First-principles data

* ThCrBa2Te7 in Pnma, No. 62: r2SCAN+rVV10 Ba 5d contribution to N(EF) in states per eV per Ba atom 0.025, Cr 3d contribution to N(EF) in states per eV per Cr atom 0.060, Th 6d contribution to N(EF) in states per eV per Th atom 0.038, Th 5f contribution to N(EF) in states per eV per Th atom 0.050, Te 5s contribution to N(EF) in states per eV per Te atom 0.007, Te 5p contribution to N(EF) in states per eV per Te atom 0.11
* Al3CuPd12 in P4/mmm, No. 123: DFT (r2SCAN) lightness in the CIE L*a*b* color space 83, a* value 0.00, b* value 3, C* 3
* RbSi2BO6 in P212121: r2SCAN shifted to the HSE06 gap long-wavelength refractive index 1.56, optical dielectric constant 2.44, n(589 nm) 1.57, zero-frequency electronic birefringence Δn(0) 0.001, optical birefringence at 589 nm 0.001, reciprocal dispersive power 91
* Mg4InGa in P4/mmm: DFT (r2SCAN) optical dielectric constant (real part, 633 nm) 15, ε″(633 nm) 3.0
* VSb4O12 in P1: r2SCAN+U spin splitting between the valence band edges 0.45 eV, E_CBM(opposite spin) − E_CBM 0.07 eV
* As2Se3 in P21/m, No. 11: r2SCAN+rVV10 ⟨V_Bader⟩(As) 18.2 Å^3, ⟨V_Bader⟩(Se) 27.7 Å^3
* SnPd2Ti2 in Cmcm, No. 63: DFT (r2SCAN) absolute local spin moment on Ti including SOC 0.82 μ_B, net μ_spin (SOC) 2.08 μB per formula unit
* IrRh2V in Ama2, No. 40: DFT (r2SCAN) bulk modulus 302 GPa
* Ca3P4 in Fdd2, No. 43: r2SCAN with spin–orbit coupling spin-splitting energy ΔE (VB) 0.00 meV, SOC-induced conduction-band spin splitting 0.00 meV
* ZnAlF5·2H2O in Imma: hybrid DFT (HSE06) computed direct band gap 7.82 eV, computed band gap with SOC 7.59 eV
* C24H30F8N2O6 in P-1: r2SCAN+rVV10 shifted to the HSE06 gap refractive index n at 44° from [100] (λ = 589 nm) 1.50, 589 nm refractive index along an indicatrix axis inclined at 33° to b 1.67, n (λ = 589 nm, E at 29° to c) 1.74
* NaCl-type YbAs: DFT (r2SCAN) imaginary part of the interband dielectric function at 3 eV 4.6, imaginary part of the interband dielectric function at 5 eV 6.7
* Cu2Ta4N in Fd-3m, No. 227: DFT (r2SCAN) Ta 5d contribution to N(EF) in states per eV per Ta atom 0.62, Cu 3d contribution to N(EF) in states per eV per Cu atom 0.12, N 2p contribution to N(EF) in states per eV per N atom 0.087
* Sn5Ni2Mg4 in P2/m, No. 10: DFT (r2SCAN) average volume per atom 20.8 A^3/atom
* Sn2CaSr in P4/mmm, No. 123: DFT (r2SCAN) E_form -0.66 eV/atom
* PaEuAs2 in R-3m, No. 166: r2SCAN+rVV10 electron occupation of the 4s subshell per arsenic atom 1.4, occupied As 4s band center relative to the Fermi level -10.65 eV, electron occupation of the 4p subshell per arsenic atom 3.5, occupied As 4p band center relative to the Fermi level -2.71 eV